Computed values

According to DFT-PBEsol, Cu<sub>2</sub>Pd<sub>3</sub>Mg [P-3m1] (biaxial ε<sub>∥</sub> = +3%, (10-10) plane) has a volume of 14.1 Å3/atom.